Calculated properties

monoclinic ordered In₀.₂Al₀.₈As₀.₂Sb₀.₆P₀.₂ (space group No. 8) was studied in r2SCAN+D3(BJ) (remark: doubtful: it includes the strain energy of another functional's geometry), where its energy of mixing from InAl4AsSb4 and InAl4AsP4 in the Imm2 structure equals 31.70 meV/atom.